DFT results

r2SCAN meta-GGA predicts that orthorhombic Ga8 S8 Se1 Te3 in Pmm2 has a V/N of 26 Å^3/atom. MACE-MPA-0 (machine-learned potential) gives orthorhombic In6 La5 Sr1 in Immm a V/N of 31 Å^3/atom. EAM (force field) predicts that hexagonal Ag1 Pd3 in P6_3/mmc has a V/N of 15 Å^3/atom. r2SCAN meta-GGA gives orthorhombic Cr3 V2 W1 in Cmmm a V/N of 13 Å^3/atom. MACE-MPA-0 (machine-learned potential) gives FeNi5B4 in C2/m a V/N of 9 Å^3/atom. DFT (PBEsol) predicts that Zr7TiSi4 in Amm2 has a V/N of 18 Å^3/atom. PET-OMAD-S (machine-learned potential) predicts that orthorhombic As4 Ga5 N1 in Imm2 has a V/N of 20 Å^3/atom. r2SCAN meta-GGA predicts that tetragonal In1 Rh5 Sc4 in P4/mmm has a V/N of 17 Å^3/atom. MACE-MPA-0 (machine-learned potential) predicts that ZrPt7Si2 in I4/mmm has a V/N of 16 Å^3/atom. DFT (PBEsol) gives orthorhombic Br3 Cl1 Ge1 Rb2 in Immm a V/N of 34 Å^3/atom. r2SCAN meta-GGA predicts that tetragonal Pd2 Pt1 Tl1 in P4/mmm has a V/N of 17 Å^3/atom. SevenNet-0+D3(BJ) (machine-learned potential) gives monoclinic O9 Si1 Sn2 Zn3 in C2 a V/N of 16 Å^3/atom.